Task: estimate the r2SCAN on HSE06 geometries result for a copper interstitial defect next to lanthanum on the hafnium site in baddeleyite-type HfO2 (charge -1, spin 1/2, about C1 symmetry, nucleus: Hf with 7 O at 2.10 to 2.26 Å and 1 Cu at 2.69 Å, 2.69 Å from the atom with the most spin) (remark: hardly checked against measurements for such a metal; this charge is never the stable one; the orbital term is left out, and may be large; the isotropic part lacks core polarization).
Answer: ¹⁷⁷Hf isotropic hyperfine parameter a_iso -3.94 MHz and ¹⁷⁷Hf anisotropic hyperfine parameter b (A∥ = a + 2b) 3.33 MHz